Computed values

RPBE//rev-vdW-DF2 run on the reaction Al(N(CH3)2)I* → Al(N(CH3)2)* + I* on Al/Cu-terminated θ-CuAl2(101) (remark: this method puts whole depositions too far uphill) finished: reaction energy (each species adsorbed separately) = 0.05 eV
rev-vdW-DF2 run on reaction Al(acac)(CH3)2* → Al(acac)(CH3)* + CH3* on Al/Cu-terminated η2-CuAl(001) (axes b < c < a), acac: acetylacetonate (remark: this method puts whole depositions too far uphill) finished: reaction energy (each species adsorbed separately) = -0.51 eV
HSE06-D3(BJ)//r2SCAN+rVV10 with a ωB97M-V cluster correction run on α-cristobalite SiO2(101) with 4.9 single silanols per nm², etch step (*O)3Si(CH3) + Cl(g) → (*O)3Si(CH2•) + HCl(g) (Cl• taking H), 1.63 nm² cell (remark: not checked against measurements; the product is barely a minimum; without the halogen atom's spin-orbit coupling) finished: reaction energy (from the separated reactants to the adsorbed products, before desorption) = -0.15 eV
RPBE//rev-vdW-DF2 run on the reaction SiH2I2* → SiHI2* + H* on Co/Si-terminated CoSi(100) precovered with 8.5 Cl per nm², 1.17 nm² cell (remark: not checked against measurements; the surface itself rearranges; it may split as it lands; the layer rearranges into a higher form than its reference, and a lower one may exist) finished: reaction energy (each species adsorbed separately) = 2.49 eV
rev-vdW-DF2 run on the reaction ZrCp2Cl2* + AlCl2* → ZrCp2Cl* + AlCl3* on Al-terminated D023-ZrAl3(110) (remark: this method puts whole depositions too far uphill) finished: reaction energy (each species adsorbed separately) = -0.52 eV
rev-vdW-DF2 run on NH3(a) → NH2(a) + H(a) on the Ir(211) surface with a preadsorbed fluorine density of 14.6 atoms/nm², slab area 1.09 × 10⁻¹⁴ cm² per cell (remark: not checked against measurements; the layer rearranges into a lower form than its reference; the layer rearranges into a higher form than its reference, and a lower one may exist; the layer has a lower arrangement that the search missed) finished: reaction energy (each species adsorbed separately) = 1.85 eV
r2SCAN+rVV10 run on pristine Cu(111) surface, reaction Cl* + AlMe2* → AlMe2Cl (ligand's removal by a reducing agent's fragment; following AlMe2Cl → AlMe2* + Cl*; the grafted Al is bonded to three Cu of the surface), slab model with a 0.88 nm² lateral cell (remark: not checked against measurements) finished: reaction energy (to the separated products) = 1.20 eV, reaction energy (to the adsorbed products, before desorption) = -0.12 eV, desorption energy of the gaseous product = 1.32 eV
rev-vdW-DF2//r2SCAN+rVV10 run on (110)-oriented GaSb with a clean surface, etch step (*Sb)2GaF → the surface without it + GaF(g) (GaF leaving; once the site has reacted with 1 HF), periodic surface cell, 1.58 nm² in area (remark: not checked against measurements) finished: reaction energy (to the separated products) = 1.09 eV, desorption energy of the gaseous product = 0.88 eV
HSE06-D3(BJ)//r2SCAN+rVV10 run on clean AlSb(110) surface, reaction GaCl3(g) → GaCl2* + Cl* (dissociative adsorption; GaCl2 goes to the Sb atom and Cl to the Al atom) at two bonded surface atoms (bare Al and bare Sb), slab model with a 1.61 nm² lateral cell (remark: not checked against measurements; other bonds change too) finished: reaction energy (from the separated reactants to the product) = -2.45 eV
HSE06-D3(BJ)//r2SCAN+rVV10 run on hydroxylated wurtzite ZnO(10-10), with 3.0 terminal OH, 3.0 bridging OH and 3.0 H2O per nm², reaction O-H* + MoO2Cl2 → O-MoO2Cl* + HCl (first ligand exchange), simulation box cross-sectional area: 1.34 nm2 (remark: not checked against measurements) finished: reaction energy (from the separated reactants to the separated products, at the best site found) = -0.85 eV
rev-vdW-DF2//r2SCAN+rVV10 run on hydroxylated m-ZrO2(-111), OH_br density = 4.5 nm⁻² (br = bridging), reaction O-Zr(C5H5)(NMe2)2* + O3 → O-Zr(C5H5)(NMe2)(NMeCH2-OOOH)* (oxidant's insertion; following O-H* + ZrCp(NMe2)3 → O-Zr(C5H5)(NMe2)2* + HNMe2; the grafted Zr is bonded to two O of the surface), slab model with a 1.33 nm² lateral cell (remark: not checked against measurements; other bonds change too) finished: reaction energy (from the separated reactants to the product) = -2.41 eV
r2SCAN+rVV10//rev-vdW-DF2 run on CH2OH(a) → HCHO(a) + H(a) on Ti5Si3(0001)-Si/Ti (remark: not checked against measurements; run without spin, with rev-vdW-DF2's change with spin added; the program warned about an electronic state) finished: reaction energy (each species adsorbed separately) = -1.92 eV
r2SCAN+rVV10//rev-vdW-DF2 run on the reaction HfCp(NH)Cl* → Hf(NH)Cl* + (Cp)* on Hf/N-terminated HfN(100) (remark: this method puts whole depositions too far uphill) finished: reaction energy (each species adsorbed separately) = 0.37 eV
r2SCAN+rVV10//rev-vdW-DF2 run on loss of one H atom from adsorbed SiH3I to the surface, forming SiH2I* and H*, on Si-terminated Mo5Si3(110) (remark: not checked against measurements) finished: reaction energy (each species adsorbed separately) = -0.78 eV
rev-vdW-DF2//r2SCAN+rVV10 run on NH-terminated TiN(111) with NH at every N site of the next layer, reaction N-H* + TiI4 → N-TiI3* + HI (first ligand exchange), slab model with a 0.93 nm² lateral cell (remark: not checked against measurements) finished: reaction energy (from the separated reactants to the separated products) = -0.42 eV, reaction energy (from the separated reactants to the separated products, at the best site found) = -1.10 eV
RPBE//rev-vdW-DF2 run on HCOOH* → HCOO* + H*, Ru(0001), 1.3 chd nm⁻² precoverage, 1.59 nm² cell, chd: 1,3-cyclohexadiene (remark: not checked against measurements; the search may have missed a lower arrangement of the layer) finished: reaction energy (each species adsorbed separately) = -0.95 eV